Computed values

We ran r²SCAN+rVV10 on the reaction Y-O + NH3 → Y-NH2 + H-O of one molecule with one Y-O bond in amorphous Y2Si2O7 (at one 2.3 Å bond picked as typical, with the attacked Y bonded to 7 O, and the leaving O to 1 Si and 3 Y at angles of 98°, 105° and 129° to the bond, in the product) (remark: a learned potential made the glass; other bonds change too; the attacked bond doesn't fully break) and found that its Bader atomic charge Q of the attacked yttrium centre is 2.26 e, its atoms-in-molecules (AIM) net charge of the leaving oxygen is -1.51 e, its Bader charge of the nitrogen from the molecule is -1.45 e and its net Bader charge on the transferring H is 0.65 e.

When the reaction Y-O + NH3 → Y-NH2 + H-O of one molecule with one Y-O bond in amorphous Y2O3 (at one 2.16 Å bond picked as typical, with the attacked Y bonded to 6 O, and the leaving O to 4 Y at angles of 87°, 100° and 105° to the bond, before the molecule comes) is calculated with r²SCAN+rVV10 (remark: a learned potential made the glass), the Bader atomic charge Q of the attacked yttrium centre is 2.19 e and the atoms-in-molecules (AIM) net charge of the leaving oxygen is -1.44 e.